DFT results

When H4LuO4Sc3Se4 in Cm is calculated with BEEF-vdW (remark: doubtful: it includes the strain energy of another functional's geometry), the formation energy is -1.81 eV/atom.
When a two-dimensional crystal of HfTe8TiZr2 in P2/m (1L) is calculated with rVV10, the formation energy is -0.64 eV/atom.
We ran r2SCAN+D3(BJ) on AgSSrTe2Y in Cmcm (remark: doubtful: it includes the strain energy of another functional's geometry) and found that its formation energy is -1.60 eV/atom.
When Ba2Bi2In3 in C2/m is calculated with hybrid DFT (HSE06) (remark: doubtful: it includes the strain energy of another functional's geometry), the formation energy is -0.56 eV/atom.
When Hg3Te4Zn in I-42m is calculated with r2SCAN+D3(BJ)-ATM (remark: doubtful: it includes the strain energy of another functional's geometry), the formation energy is -0.27 eV/atom.
We ran DFT (r2SCAN) on Si8Ta6Ti3Zr in P1 and found that its formation energy is -0.73 eV/atom.
When ZrPtSi in P63mc is calculated with DFT (r2SCAN), the formation energy is -1.14 eV/atom.
We ran DFT (r2SCAN) on FePtMn2Ni4 in Amm2 (remark: doubtful: it includes the strain energy of another functional's geometry) and found that its formation energy is -0.20 eV/atom.
When In2MgRh3 in Cmmm is calculated with DFT (PBEsol), the formation energy is -0.51 eV/atom.
When Ti3VC2Sb2 in P3m1 is calculated with DFT (PBEsol), the formation energy is -0.69 eV/atom.
We ran DFT (LDA) on a two-dimensional crystal of CdI6Pb2 in P-31m (1L) (remark: doubtful: it includes the strain energy of another functional's geometry) and found that its formation energy is -0.87 eV/atom.
When Cu3PtZn in C2/m is calculated with rMS-RPBEl (remark: doubtful: it includes the strain energy of another functional's geometry), the formation energy is -0.19 eV/atom.
We ran MS-PBEl on TaTi2Sn2Se10 in C2/m (remark: doubtful: it includes the strain energy of another functional's geometry) and found that its formation energy is -0.68 eV/atom.
When Ag3Pd5Sn4Zr4 in P-43m is calculated with SCAN (remark: doubtful: it includes the strain energy of another functional's geometry), the formation energy is -0.56 eV/atom.
We ran DFT (r2SCAN) on Ti3Nb3C2 in Pmm2 and found that its formation energy is -0.45 eV/atom.
We ran BLYP on MoSiV in P-62m (remark: doubtful: it includes the strain energy of another functional's geometry) and found that its formation energy is -0.18 eV/atom.